DFT (r2SCAN) predicts that the (100) surface of CrTa2O6 (P42/mnm) (ending in 3 O over CrTa2) has a surface energy of 1.16 J/m².